[PET-MAD, on a structure that it relaxed and DFT didn't] Pd5HgP(001) slab (space group P4/mmm): MLIP adsorption energy E_ads of H at the MLIP-relaxed geometry = -0.39 eV, MLIP adsorption energy E_ads of S at the MLIP-relaxed geometry = -0.99 eV, hydrogen adsorption energy minus sulfur adsorption energy with structures relaxed and evaluated by a machine-learning potential = 0.60 eV
[learned potential, on a structure that it relaxed and DFT didn't] Hf3WC4(021) slab (space group Cmmm): MLIP adsorption energy E_ads of H at the MLIP-relaxed geometry = 0.02 eV, MLIP adsorption energy E_ads of N at the MLIP-relaxed geometry = 0.26 eV, hydrogen adsorption energy minus nitrogen adsorption energy with structures relaxed and evaluated by a machine-learning potential = -0.24 eV
[learned potential, on a structure that it relaxed and DFT didn't] NdNiSn2(131) slab (space group Cmcm): MLIP adsorption energy E_ads of H at the MLIP-relaxed geometry = -0.12 eV, E_ads(CH3) from MLIP relaxation = 0.63 eV, adsorption energy difference E_ads(H) − E_ads(CH3) from MLIP relaxations = -0.75 eV
[learned potential, on a structure that it relaxed and DFT didn't] PtGa3(112) slab (space group Cmcm): MLIP adsorption energy E_ads of H at the MLIP-relaxed geometry = -0.10 eV, MLIP adsorption energy E_ads of O at the MLIP-relaxed geometry = -0.63 eV, hydrogen adsorption energy minus oxygen adsorption energy with structures relaxed and evaluated by a machine-learning potential = 0.53 eV
[PET-MAD, on a structure that it relaxed and DFT didn't] PaAu2Pb (space group Fm-3m), (110) surface: MLIP adsorption energy E_ads of H at the MLIP-relaxed geometry = -0.15 eV
[PET-MAD, on a structure that it relaxed and DFT didn't] PtPb4(001) slab (space group P4/nbm): MLIP adsorption energy E_ads of H at the MLIP-relaxed geometry = 0.43 eV
[PET-MAD, on a structure that it relaxed and DFT didn't] HfPtSn (space group F-43m), (100) surface: MLIP adsorption energy E_ads of H at the MLIP-relaxed geometry = -0.76 eV, E_ads(CO) from MLIP relaxation = -1.88 eV, adsorption energy difference E_ads(H) − E_ads(CO) from MLIP relaxations = 1.12 eV
[learned potential, on a structure that it relaxed and DFT didn't] Nd2NiSb2(001) slab (space group P-4m2): MLIP adsorption energy E_ads of H at the MLIP-relaxed geometry = 0.67 eV, E_ads(CH3) from MLIP relaxation = 1.41 eV, adsorption energy difference E_ads(H) − E_ads(CH3) from MLIP relaxations = -0.74 eV
[learned potential, on a structure that it relaxed and DFT didn't] ZrIn2(116) slab (space group I41/amd): MLIP adsorption energy E_ads of H at the MLIP-relaxed geometry = -0.61 eV, MLIP adsorption energy E_ads of N at the MLIP-relaxed geometry = -1.42 eV, hydrogen adsorption energy minus nitrogen adsorption energy with structures relaxed and evaluated by a machine-learning potential = 0.81 eV
[PET-MAD, on a structure that it relaxed and DFT didn't] MgRhSb(101) slab (space group Pnma): MLIP adsorption energy E_ads of H at the MLIP-relaxed geometry = -0.55 eV, E_ads(CO) from MLIP relaxation = -1.70 eV, adsorption energy difference E_ads(H) − E_ads(CO) from MLIP relaxations = 1.15 eV
[learned potential, on a structure that it relaxed and DFT didn't] NdNiSb2 (space group P4/nmm), (101) surface: MLIP adsorption energy E_ads of H at the MLIP-relaxed geometry = -0.60 eV, E_ads(CH3) from MLIP relaxation = 0.27 eV, adsorption energy difference E_ads(H) − E_ads(CH3) from MLIP relaxations = -0.87 eV
[learned potential, on a structure that it relaxed and DFT didn't] ErNiBi(100) slab (space group F-43m): MLIP adsorption energy E_ads of H at the MLIP-relaxed geometry = -0.36 eV, E_ads(CH3) from MLIP relaxation = 0.22 eV, adsorption energy difference E_ads(H) − E_ads(CH3) from MLIP relaxations = -0.58 eV
[PET-MAD, on a structure that it relaxed and DFT didn't] MgRhP(112) slab (space group Pnma): MLIP adsorption energy E_ads of H at the MLIP-relaxed geometry = -0.48 eV, E_ads(CO) from MLIP relaxation = -1.46 eV, adsorption energy difference E_ads(H) − E_ads(CO) from MLIP relaxations = 0.97 eV
[learned potential, on a structure that it relaxed and DFT didn't] Gd5Ru2P5(001) slab (space group I4/mmm): MLIP adsorption energy E_ads of H at the MLIP-relaxed geometry = -0.39 eV, E_ads(CH3) from MLIP relaxation = 0.26 eV, adsorption energy difference E_ads(H) − E_ads(CH3) from MLIP relaxations = -0.64 eV
[PET-MAD, on a structure that it relaxed and DFT didn't] NiAs-type PtSb(10-10) slab: MLIP adsorption energy E_ads of H at the MLIP-relaxed geometry = -0.11 eV, E_ads(CO) from MLIP relaxation = -0.62 eV, adsorption energy difference E_ads(H) − E_ads(CO) from MLIP relaxations = 0.51 eV
[learned potential, on a structure that it relaxed and DFT didn't] TiNi2P2(01-11) slab (space group P-3m1): MLIP adsorption energy E_ads of H at the MLIP-relaxed geometry = 0.31 eV, E_ads(OH) from MLIP relaxation = -0.26 eV, adsorption energy difference E_ads(H) − E_ads(OH) from MLIP relaxations = 0.57 eV
[learned potential, on a structure that it relaxed and DFT didn't] Nd2NiPbSb(001) slab (space group Pmm2): MLIP adsorption energy E_ads of H at the MLIP-relaxed geometry = -0.25 eV, E_ads(CH3) from MLIP relaxation = 0.72 eV, adsorption energy difference E_ads(H) − E_ads(CH3) from MLIP relaxations = -0.96 eV
[PET-MAD, on a structure that it relaxed and DFT didn't] Hf2V2AsP(010) slab (space group Cmmm): MLIP adsorption energy E_ads of H at the MLIP-relaxed geometry = -0.26 eV